Computed values

According to DFT (r2SCAN), Co at the Σ13 (510)[001] symmetric tilt grain boundary in fcc Cu (substituting for Cu 3.1 Å from the boundary plane, one solute atom per 0.98 nm²) (remark: this method missed its lab check) has a segregation energy from a substitutional site in bulk Cu (negative if bound) of 0.01 eV.